First-principles data

| crystal | case | method | remark | (0/-) thermodynamic transition level below the conduction band edge [eV] | (-/2-) thermodynamic transition level below the conduction band edge [eV] | acceptor ionization energy (0/-) [eV] | (-/2-) thermodynamic transition level above the valence band edge [eV] |
|---|---|---|---|---|---|---|---|
| O_i in low-density a-InGaZnO₄ (ρ = 5.24 g/cm³) | site hosting a peroxide (O₂²⁻) unit at defect charge 0, one O lying 2.18 and 2.21 Å from two In atoms, the other 1.96 Å from Ga and 2.22 Å from In | HSE06 (relaxed in HSE06) | a learned potential made the glass; not checked against measurements, and a related check on crystals missed; one site in one model; a lower form of another sort isn't counted | 0.92 | 1.84 | 1.71 | 0.79 |